Calculated properties

Task: estimate the VASP (PBE) and PyCCE result for NV⁻ in diamond with cap Si+Si and back Si at (+0.5, +0.5, 0)% strain, 2.4% ¹³C and 4.7% ²⁹Si.
Answer: A_iso(¹³C, C1) 89.4 MHz, number of nuclear memories per center 0.739, T2* (Ramsey) 1.17 µs and T2,echo 0.423 ms